According to DD-PBE0 on HSE06 geometries, B on Si's site next to interstitial Na in α-quartz SiO2 in P3221 (charge +1, spin 1/2, about C1 symmetry, nucleus: O with 1 B at 1.36 Å and 1 Si at 1.61 Å, 2.8 Å from the atom with the most spin) (remark: not fully relaxed) has an isotropic ¹⁷O HFCC of -2.94 MHz, an axial component of the ¹⁷O hyperfine tensor, (A∥ − A_iso)/2 of -2.62 MHz, a nuclear quadrupole coupling constant of ¹⁷O of -6.43 MHz and a Voronoi spin population of the atom of 0.012 electrons.
At the PBEsol on HSE06 geometries level, Al on Zr's site next to Cl on O's site in monoclinic ZrO2 in P21/c (charge -1, spin 1/2, on the O site with 3 Zr at a mean 2.09 Å, about C1 symmetry, nucleus: Zr with 7 O at 2.07 to 2.27 Å, 3.19 Å from the atom with the most spin) (remark: not checked against measurements) shows a CQ(⁹¹Zr) of -12.4 MHz.
According to optB86b-vdW on r2SCAN geometries, Cd at an interstitial site (Cd_i) in orthorhombic TiSi in Pnma, No. 62 (remark: not checked against measurements; it pushes an atom of Si off its site) has a dissolution energy of Cd, referenced to bulk Cd of 5.59 eV.
At the B3LYP-D4/C-PCM level, the first transition state in the aqueous cleavage of the Ge-O bond of Ge(GeH3)(OH)2-OGeH3 (a cluster model of germanium's native oxide) by H3PO4 (3 further explicit waters, etchant at 1 mol/L, associative path; at this point: Ge-O forms and H transfer) shows a length of the Ge–O bond to the leaving group of 1.844 Å, an imag. freq. (abs. value) of 560 cm⁻¹, an interatomic distance r(Ge-O) for the developing bond of 3.017 Å and a ∠(incoming group···central atom–leaving group) of 164 degrees.
According to DD-RSH-CAM, Ir on Ti's site in rhombohedral BaTiO3 in R3m has a closest iridium–oxygen distance, charge state +4 of 1.84 Å, an Ir displacement from the ideal lattice site, charge state +4 of 0.13 Å, a closest iridium–oxygen distance, charge state +3 of 1.86 Å, an Ir displacement from the ideal lattice site, charge state +3 of 0.17 Å, a closest iridium–oxygen distance, charge state +2 of 1.88 Å and an Ir displacement from the ideal lattice site, charge state +2 of 0.21 Å.
According to transition-state theory on HSE06-D3(BJ)//r2SCAN+rVV10, the reaction Ga(C2H5)3(g) → Ga(C2H5)2* + C2H5* (dissociative adsorption; Ga(C2H5)2 goes to the Ge rest atom and C2H5 to the Ge adatom) at an adatom and the nearest rest atom (bare Ge and bare Ge) on clean Ge(111)-2×2 adatom surface (surface supercell of 1.66 nm²) (remark: r2SCAN+rVV10 missed its lab check on barriers) has a log10 k_ads→TS (k in s⁻¹) at 300 °C of 8.8, a log10 k_ads→TS (k in s⁻¹) at 400 °C of 9.4 and a log10 k_ads→TS (k in s⁻¹) at 500 °C of 9.8.
According to binary-encounter-Bethe (BEB) theory on G0W0 levels//ωB97X-D3(BJ), gaseous BH3(PH3) (name: trihydrido(phosphine)boron) (remark: not checked against measurements) has an electron-impact ionization rate constant (Maxwellian EEDF, Te = 2 eV) of 1.8e-16 m³/s, an electron-impact ionization rate constant (Maxwellian EEDF, Te = 3 eV) of 1.7e-15 m³/s, an electron-impact ionization rate constant (Maxwellian EEDF, Te = 5 eV) of 1.2e-14 m³/s and an electron-impact ionization rate constant (Maxwellian EEDF, Te = 10 eV) of 6.2e-14 m³/s.
According to LAK with a full core hole on r2SCAN geometries, an O atom (neighbours Ga at 1.86 Å (which has 4 O), Ga at 1.93 Å (5 O), In at 2.28 Å (6 O), In at 2.37 Å (6 O)) in In-Ga-Zn oxide (amorphous, 3:2:1 metal atomic ratio) (melt-quench model no. 8, without defects, 1 eV smearing, energy calibration from the experimental ZnO peak position) (remark: such values missed their lab check; a learned potential made the glass) has an oxygen K-edge XAS onset (0.25 Mb cross-section threshold) of 532.69 eV, a center of mass of the O K-edge XAS spectrum between 528 and 548 eV of 538.55 eV, an O K-edge XANES peak energy (peak 1 of 2) of 534.5 eV and an E_peak (O K-edge XAS, 2nd of 2 peaks) of 536.5 eV.
At the r2SCAN with a full core hole level, an O atom (neighbours Ga at 1.82 Å (which has 4 O), Ga at 1.83 Å (4 O), Zn at 1.93 Å (4 O)) in amorphous Ga-Zn oxide (Ga:Zn = 1:1) (defect-free, quenched sample 5, 1 eV broadening, energy scale calibrated to ZnO's measured peak) (remark: not checked against measurements; a learned potential made the glass) shows a cross section at the 1st of 2 maxima in the O K-edge NEXAFS spectrum of 1.23 Mb and a cross section at the 2nd of 2 maxima in the O K-edge NEXAFS of 1.15 Mb.
According to DD-PBE0 on HSE06 geometries, a defect pair of a Mn-on-Ga substitution and a Sn-on-Ga substitution (Mn_Ga–Sn_Ga) in GaN (charge +1, spin 2, about C1 symmetry, nucleus: Ga with 4 N at 1.92 to 1.96 Å, 3.26 Å from the atom with the most spin) has a ⁶⁹Ga quadrupole coupling constant of 10.6 MHz and a Voronoi spin population of the atom of 0.013 electrons.
At the harmonic transition-state theory on optB88-vdW//rev-vdW-DF2 level, Ta(CH3)3Cl2* dissociation into Ta(CH2)(CH3)2Cl2* and H* on Al-terminated Al3Ta(110) with 17.9 preadsorbed Ta atoms per nm² (A = 1.4 nm²) (remark: the same calculation in rev-vdW-DF2 missed its lab check on clean surfaces' barriers; it may split as it lands; may be too fast, as any rise to the separated fragments isn't counted) shows a log10(k1/s⁻¹), forward step, T = 200 °C of 11.5, a log10(k1/s⁻¹), forward step, T = 300 °C of 11.8 and a log10(k1/s⁻¹), forward step, T = 400 °C of 12.1.
According to RPBE//rev-vdW-DF2, Al(CH3)F* → Al(CH3)* + F* on Al/Ru-terminated RuAl(110) (remark: this method puts whole depositions too far uphill) has a reaction energy with each species adsorbed separately of 0.49 eV.
According to rev-vdW-DF2//r2SCAN+rVV10, the removal of one surface atom as SiH4(g) on initially bare Si0.5Ge0.5(100), with buckled dimers (p(2×2)), after adsorbing 6.5 H per nm² (1.23 nm² cell) (remark: not checked against measurements; an upper bound; one random arrangement of the alloy) has a ΔE_removal at the most favorable site found, with any ligands drawn from the surface of 3.24 eV.
At the RPBE ΔSCF on r2SCAN+rVV10 geometries level, a C atom (bonded to 3 H and C; one of 3 alike) of intact adsorbed tBuOH on clean Mo(110) (coverage 0.89 × 10¹⁴ cm⁻²) (remark: its lab check passed, but had no case like this) shows a C 1s BE (vs. EF, one-point calibration to experiment) of 284.93 eV.
At the level of a mean-field microkinetic model on rev-vdW-DF2 (worse than guessing on published processes), the thermal Ir ALD process (precursor: 1-ethylcyclopentadienyl-1,3-cyclohexadieneiridium(I), reactant: H2O, substrate: Ir(211)) (doses: 10 Pa for 2 s then 100 Pa for 10 s, with 5 s purges, chd: 1,3-cyclohexadiene) (remark: this model missed its lab check; every site acts as a step edge in the model; the precursor already loosens a ligand as it lands; the model has no sink for the precursor's carbon, so any that stays limits growth; no growth of Ir; that may be false, as this functional puts deposition too far uphill) shows a net growth per cycle (GPC) of Ir at 200 °C of 0.00 atoms/nm² and a net growth per cycle (GPC) of Ir at 300 °C of 0.0086 atoms/nm².
According to DD-RSH-CAM, interstitial Ti in Mg3CdTe4 in P-43m (an ordered alloy) has a closest titanium–tellurium distance, charge state +2 of 3.06 Å, a closest titanium–cadmium distance, charge state +1 of 2.97 Å and a closest titanium–cadmium distance, charge state 0 of 2.75 Å.
According to DD-PBE0 on HSE06 geometries, a defect pair of a Si-on-Hf antisite defect and a Ti-on-Hf substitution (Si_Hf–Ti_Hf) in zircon-type HfSiO4 (charge -1, spin 1/2, about Cs symmetry, nucleus: Si with 4 O at 1.62 to 1.63 Å, 3.41 Å from the atom with the most spin) (remark: the isotropic part lacks core polarization) has an isotropic hyperfine constant a(²⁹Si) of -6.00 MHz and a b(²⁹Si) (A∥ = a + 2b) of -0.73 MHz.
According to transition-state theory on PBEsol, W_1 on Zr(0001) (remark: the same calculation in r2SCAN+rVV10 missed its lab check on barriers; functionals disagree on its spin) has a k_hop per path along the easiest direction (T = 25 °C) of 620000 s⁻¹, a k_hop per path along the easiest direction (T = 100 °C) of 1.2e+07 s⁻¹, a k_hop per path along the easiest direction (T = 250 °C) of 3.7e+08 s⁻¹ and a k_hop per path along the easiest direction (T = 400 °C) of 2.4e+09 s⁻¹.
At the r2SCAN level, Cl at an interstitial site (Cl_i) in cubic Ag in Fm-3m, No. 225 (lowest-energy site, Cl coordinated by 6 Ag) shows a minimum Cl-Ag distance of 2.50 Å and a Cl offset from the nearest ideal Ag position of 2.05 Å.
According to harmonic transition-state theory on RPBE//rev-vdW-DF2, the reaction tmm* → CH2C(CH)CH2* + H* on Al-terminated NiAl(100) (tmm: trimethylenemethane) has a log10(k1/s⁻¹), forward step, T = 200 °C of -2.8, a log10(k1/s⁻¹), forward step, T = 300 °C of 0.0, a log10(k1/s⁻¹), forward step, T = 400 °C of 2.0 and a log10(k_rev/s⁻¹) at 300 °C, per site at unit coverages of -1.6.
At the rev-vdW-DF2 level, a 5-atom Mg cluster on the hydroxylated m-HfO2 (-111) surface, with terminal and bridging OH coverages of 2.3 and 2.3 nm⁻² (prior to any reaction with the substrate) (remark: the same calculation in r2SCAN+rVV10 missed its lab check) shows an E(heaped or upright) − E(flat-lying) of 0.14 eV.
According to HSE06 ΔSCF on r2SCAN geometries, a defect pair of a La-on-Hf substitution and a N-on-O substitution (La_Hf–N_O) in HfZrO4 in Pc, No. 7 (polar orthorhombic phase, Hf and Zr in alternate (001) planes, charge +2, on the O site with 2 Hf at 2.12 to 2.24 Å and 2 Zr at 2.15 to 2.26 Å, atom: N with 2 O at 1.44 to 1.45 Å, 1 Hf at 2.13 Å, 1 Zr at 2.24 Å and 1 La at 2.77 Å, part of the defect) (remark: such values missed their lab check) has a N 1s core-level binding energy shift relative to substitutional N on the O site in charge state -1 of 6.30 eV.
At the PBEsol level, perovskite BaTiO3:Na,Ta (4 Na_Ba + 4 Ta_Ti per 8 f.u.) (one SQS realization, stress-free, space group Cc, pseudocubic lattice axes a ≤ b ≤ c, monodomain at 0 K, mechanically clamped) (remark: the same calculation in r2SCAN+rVV10 missed its lab check; the cell is polar, so this may be a frozen ferroelectric's response) shows a smallest principal component of the static permittivity tensor of 94.4, a second-largest principal static dielectric constant of 121 and a largest principal zero-frequency dielectric constant of 128.
At the r2SCAN level, copper at the Σ19 (331)[1-10] symmetric tilt grain boundary in face-centered cubic aluminum (Γ = 1/0.87 atoms/nm²) (remark: this method missed its lab check) shows an impurity segregation energy from substitutional solution in bulk aluminum, energetically most favourable site (negative if bound) of -0.35 eV.
According to HSE06, a defect pair of a Ga-on-In substitution and a N-on-O substitution (Ga_In–N_O) in bixbyite In2O3 in Ia-3, No. 206 (charge 0, spin 1/2, on the In site with 6 O at a mean 2.19 Å, about C1 symmetry, nucleus: In with 5 O at 2.10 to 2.22 Å and 1 N at 2.49 Å, 2.49 Å from the atom with the most spin) (remark: the isotropic part lacks core polarization) has a ¹¹⁵In HFC tensor principal value closest to zero of -172 MHz, a principal ¹¹⁵In hyperfine coupling constant of intermediate magnitude of -211 MHz and a ¹¹⁵In HFC tensor principal value of greatest magnitude of -213 MHz.
According to r2SCAN+rVV10//rev-vdW-DF2, Ru(tmm)(CO)3 adsorbed on Ru(10-15) precovered with 8.9 NH per nm² (1.69 nm² cell, tmm: trimethylenemethane) (remark: the same calculation in rev-vdW-DF2 missed its lab check on clean surfaces; it may split as it lands) has a change in adsorption energy relative to the clean surface (positive = weaker binding) of 3.11 eV.
At the ωB97M-V/C-PCM//B3LYP-D4 level, the aqueous-phase reaction of two molecules of HF with the Si model cluster Si(SiH3)F2-SiH3 that breaks the Si–Si bond (3 additional explicit water molecules, 1 M preassociated etchant, associative pathway) (remark: this method missed its lab check) shows a ΔG of the reactant complex vs. separated reactants (25 °C) of 32.0 kJ/mol.
According to DD-RSH-CAM, I on Sb's site in GaAlSb2 in P-4m2 (an ordered alloy) (remark: spin-orbit coupling matters here, and is left out) has a charge-state transition level (2+/0) referenced to the VBM of 0.89 eV and a charge-state transition level (2+/0) under the CBM of 0.27 eV.
At the PBEsol on r2SCAN geometries level, vacancy-mediated Ga diffusion in cubic NbC in Fm-3m, No. 225 (substitutional on the Nb site, paired with V_Nb) (remark: the same calculation in r2SCAN missed its lab check; the ideal crystal is unstable in this method) shows a Q at fixed vacancy concentration of 4.56 eV.
According to r2SCAN, a Ga atom (bonded to 5 O; 3.25 Å from the defect) at an O vacancy with one H 2.1 Å away (charge -1; as H on metal; the missing O was bonded to 1 In and 2 Ga; the metals nearest to the vacant site are Ga at 1.6 Å, Ga at 1.6 Å, In at 2.3 Å, Ga at 3.5 Å and Ga at 3.8 Å) in In-Ga-Zn oxide (amorphous, 2:3:1 metal atomic ratio) (remark: not checked against measurements; a learned potential made the glass; metals trap two of the electrons, and in HSE06 such forms are almost never as stable as charge +1; without the cell's charged background, about 0.2 eV higher per unit of positive charge; with the core hole its sign may differ) has an initial-state chemical shift of the Ga 1s binding energy from its mean in the defect-free film of 0.58 eV and a Ga 1s binding energy shift in the initial-state approximation, relative to the same atom without the defect of 0.08 eV.
According to DD-PBE0 on HSE06 geometries, a defect pair of an Y-on-Al substitution and a Zn-on-Al substitution (Y_Al–Zn_Al) in α-Al2O3 (charge 0, spin 1/2, about C1 symmetry, nucleus: Zn with 5 O at 1.90 to 2.24 Å, part of the defect, 2.42 Å from the atom with the most spin) (remark: the isotropic part lacks core polarization) has an a_iso(⁶⁷Zn) of -14.8 MHz and a ⁶⁷Zn dipolar hyperfine coupling T (A∥ = a_iso + 2T) of -1.93 MHz.
At the r2SCAN+rVV10 level, Ge-doped wurtzite ZnO with Ge on 2.08% of cation sites and charge-compensating vacancies on 2.08% of cation sites (no applied stress, one SQS realization with cell contents Zn46GeO48) (remark: not checked against measurements) shows a vL along c at constant D of 6.32 km/s.